Simulation summary

Calculations on Ta8B3C (P422, no. 89) with TPSS (remark: doubtful: it includes the strain energy of another functional's geometry) yield a ΔH_mix relative to Ta2B (I4/mcm) and Ta2C (I4/mcm) of -6.628 meV atom⁻¹.